Calculated properties

MoTl2NaF6 (Fm-3m) by r²SCAN+U => formation energy per atom -2.56 eV atom⁻¹
Ga6La4O15 (Ima2) by r²SCANh => formation energy per atom -2.81 eV atom⁻¹
Ca3MgTe4 (Cmmm) by r²SCAN+rVV10 => crystal density 4.44 g/cm3, decomposition energy ΔE_d (compound minus competing phases) 32 meV/atom, cohesive energy per atom 3.97 eV atom⁻¹
Sr6ScGa(BO3)6 (R-3) by r²SCANh => static dielectric constant ε_0 10.1
SrMg3Ga2 (C2/m) by r²SCAN, for the best-conducting or the mean polarisation (remark: above a zero of ε1 at 1.26 eV that is too damped to count) => first plasmon energy E_p (best-conducting or mean polarisation) 11.67 eV
TiHf3Ba4O12 (P4/mmm) by HSE06 => atomic volume 14.1 A^3/atom
Mg3CaGeN4 (Cm) by r2SCAN => atomic volume 12.8 A^3/atom
AlZnPS (Pmm2) by HSE06 => computed bandgap 2.24 eV
LiBaCu4V3O13 (P21/m) by r²SCAN+U => total magnetic moment per atom 0.00 μ_B/atom
tristrontium aluminate (I4/mmm) by HSE06 => atomic volume 12.8 A^3/atom
Cd4RbP3 (R-3m), (0001) facet by r²SCAN+rVV10 => E_surf 0.54 J/m^2
TaCu3Te2S2 (Cmm2) by HSEsol (remark: without LO-TO splitting) => highest Γ-point phonon frequency 423 cm^-1
α-Cu3V2O8 (P-1) by harmonic phonons in HSE06 (with PBEsol+U's Born charges) => mean phonon wavenumber at the HSE06 level 392 cm^-1, vibrational zero-point energy (ZPE) with the HSE06 hybrid functional 72.9 meV/atom, HSE06 frequency of the lowest cell-doubling zone-boundary mode (imaginary modes shown as negative) 29 cm^-1, highest HSE06 phonon frequency 1012 cm^-1, O mean force constant ⟨F⟩ from HSE06 263 N/m, centroid of the O partial phonon DOS (HSE06) 457 cm^-1
Sn2OF5 (C2/m) by r2SCAN => total magnetic moment per atom 0.00 μ_B/atom
Sr6ScAlB6O18 (R-3) by Boltzmann equation in r²SCAN => wave-like tunneling fraction of the lattice thermal conductivity at 300 K from the Boltzmann transport equation with r2SCAN 14.01 %, ratio of maximum to minimum directional lattice thermal conductivity at 300 K from the Boltzmann transport equation with the r2SCAN functional 1.32, lattice thermal conductivity along the least conductive direction at 300 K (r2SCAN) 2.63 W/(m·K), average phonon broadening relative to mode frequency at 300 K from the BTE with the r2SCAN functional 1.99 %, direction-averaged lattice contribution to the thermal conductivity at 300 K from Boltzmann transport theory at the r2SCAN level 2.91 W/(m·K)
alpha-PbO2-type germanium dioxide (Pbcn) by r²SCAN+rVV10 => formation energy per atom -1.87 eV atom⁻¹ [measured: GeO2 (phase not stated): formation enthalpy = -538 kJ/mol (298 K)]
RuMgO4 (P2/c) by r2SCAN => computed direct band gap 0.24 eV
ZrNbGa (P63/mmc), (21-30) surface by r2SCAN => work function 4.08 eV
Ni15Ti4O24 (P-3m1) by Boltzmann equation in r²SCAN+U => wave-like tunneling fraction of the lattice thermal conductivity at 300 K from the Boltzmann transport equation with r2SCAN+U 4.92 %, average frequency-normalised phonon broadening at 300 K from r2SCAN+U Boltzmann transport calculations 1.37 %
boron subarsenide (B6As), temperature: 300 by HSE06 => lattice thermal conductivity along the c axis at 300 K (BTE, HSE06) 132.22 W/(m·K) [measured: thermal conductivity = 1.2 W/(cm K) (single crystal, 298 K)]
Pr4GaGe3 (Pmm2), wavelength: 633, thickness: 10 by PBEsol, from the optical spectrum => free-carrier plasma energy 2.99 eV
Ti6NiN4 (Cmcm) by r²SCAN+DMFT at 600 K with no U on the anions => DMFT optical spectral weight below 0.5 eV relative to band theory 83 %, DMFT-calculated visible light transmission (VLT) through a 10 nm metal layer 31 %, flat-surface solar absorptivity calculated by DMFT 43.2 %, α(5000 nm) from DMFT 28.4 per μm, reflectance at a wavelength of 5000 nm from dynamical mean-field theory 85 %, computed paramagnetic-state gap in the dynamical mean-field theory calculation of optical properties 0.0 eV
Cd2SnGeP4 (I-4) by HSEsol => atomic volume 23.3 A^3/atom
Ni2Y6Li (Immm) by PBEsol => crystal density 4.99 g/cm3, decomposition energy ΔE_d (compound minus competing phases) 27 meV/atom, DOS at the Fermi level 1.29 per eV per atom